First-principles data

HSE run on IrNi3Si4 (R3), neutral Si vacancy (next to 2 Ir, 5 Ni and 6 Si), 32-atom cell, from the pure elements (remark: doubtful: it includes the strain energy of another functional's geometry) finished: energy of formation = -0.19 eV
r²SCAN run on Y₁₂In₃Al (P4/mmm), neutral In antisite on the Y site (In_Y) (site 5 of 5), 32 atoms per supercell, pure elements as reference finished: energy of formation = -0.86 eV
GGA-PBEsol run on K₃ZrNb₂O₉ (P3̄m1), neutral vacancy on the K sublattice (V_K) (site 1 of 2), 30 atoms per supercell, pure elements as reference finished: energy of formation = 4.74 eV
HSE run on Ca2RhPt3 (R-3m), neutral Rh vacancy, 24-atom cell, from the pure elements (remark: doubtful: it includes the strain energy of another functional's geometry) finished: energy of formation = 1.63 eV
r²SCAN run on Zr₂PdAu₃ (P4mm), neutral Pd antisite on the Au site (Pd_Au) (next to 5 Au and 5 Zr), 24 atoms per supercell, pure elements as reference finished: energy of formation = -0.48 eV
r2SCAN+D3(BJ) run on VW₂TaS₈ (P3m1), neutral vacancy on the W sublattice (v_W) (site 1 of 2), 36 atoms per supercell, pure elements as reference (remark: doubtful) finished: energy of formation = 5.96 eV
PET-OMAD-S (machine-learned potential) run on Ag₇In₃ (P1̄), neutral vacancy on the Ag sublattice (V_Ag) (site 1 of 4), In-rich case, periodic cell with 30 atoms finished: energy of formation = 0.43 eV
PET-OMat-S (machine-learned potential) run on In4GaAlP6 (P3m1), neutral P vacancy (site 4 of 6), 48-atom cell, from the pure elements (remark: doubtful) finished: energy of formation = 3.05 eV
GGA-PBEsol run on HfPdGe (P6₃mc), neutral vacancy on the Hf sublattice (V_Hf), 36 atoms per supercell, pure elements as reference finished: energy of formation = 3.14 eV
r2SCAN+rVV10 run on ZrMnRh2 (Fm-3m), neutral Zr vacancy, 32-atom cell, from the pure elements finished: energy of formation = 3.94 eV
PET-OMat-S (machine-learned potential) run on MnAu₄Al₂ (I4/mmm), neutral Mn interstitial (Mnᵢ), 28 atoms per supercell, pure elements as reference finished: energy of formation = 0.03 eV
HSE run on Cd₁₀SSe₅Te₄ (P1), neutral vacancy on the Se sublattice (V_Se) (site 5 of 5), 40 atoms per supercell, pure elements as reference (remark: doubtful: it includes the strain energy of another functional's geometry) finished: energy of formation = 2.85 eV
r²SCAN run on KCr₃O₈ (P1̄), neutral vacancy on the Cr sublattice (V_Cr) (4-fold site), 36 atoms per supercell, pure elements as reference finished: energy of formation = 9.32 eV
r2SCAN+SOC run on In₈As₇Sb (R3), neutral As antisite on the In site (As_In) (site 1 of 4), 32 atoms per supercell, pure elements as reference (remark: doubtful: it includes the strain energy of another functional's geometry) finished: energy of formation = 1.30 eV
PET-OMat-S (machine-learned potential) run on Ti7MoCN3 (Cm), neutral Ti vacancy (site 6 of 7), 36-atom cell, from the pure elements finished: energy of formation = 3.62 eV
SOGGA11 run on gallium(III) nitride (P4₂/mnm), neutral vacancy on the N sublattice (V_N), Ga-rich case, periodic cell with 32 atoms (remark: doubtful: it includes the strain energy of another functional's geometry) finished: energy of formation = 2.55 eV